Simulation summary

RuTa2 (space group C2/m, No. 12), under uniaxial strain of -2.4% in the [100] direction / optB88-vdW / calculated band-gap energy: 0.00 eV